First-principles data

Formula	System	Functional	Remark	Activation energy (largest minimum-to-saddle rise) [eV]	Transition-state energy relative to the separated reactants [eV]	Back-reaction barrier (largest minimum-to-saddle climb) [eV]
α-cristobalite SiO₂(101) with 4.9 single Si-OH groups per nm²	reaction O-Hf(NEtMe)3* + H2S → O-Hf(NEtMe)2(SH)* + HNEtMe (co-reactant's ligand exchange; following O-H* + Hf(NEtMe)4 → O-Hf(NEtMe)3* + HNEtMe; the grafted Hf is bonded to one O and one OH of the surface), A = 1.63 nm² per surface cell	HSE06-D3(BJ)//r2SCAN+rVV10	r2SCAN+rVV10 missed its lab check on barriers; a lower path may exist; the saddle may be that of another motion	0.41	-0.10	0.66